Calculations on a complex of an Y-for-Al substitution and a Ti-for-Al substitution in aluminium nitride (charge -1, spin 1, about Cs symmetry, nucleus: Al with 4 N at 1.81 to 1.92 Å, 3.32 Å from the atom with the most spin, mean of 2 alike) with PBEsol on HSE06 geometries (remark: the isotropic part lacks core polarization) yield an isotropic component of the aluminum-27 hyperfine interaction of 12.4 MHz and a ²⁷Al anisotropic hyperfine constant b (A∥ = a + 2b) of 0.70 MHz. With HSE06 hybrid DFT, we obtain for a complex of a La-for-Al substitution and a Hf-for-Al substitution in corundum (aluminum(III) oxide) (charge +2, spin 1/2, about C1 symmetry, nucleus: Al with 6 O at 1.78 to 2.03 Å, 1.97 Å from the atom with the most spin) (remark: the isotropic part lacks core polarization) an isotropic component of the aluminum-27 hyperfine interaction of -13.6 MHz and a ²⁷Al anisotropic hyperfine constant b (A∥ = a + 2b) of 0.65 MHz.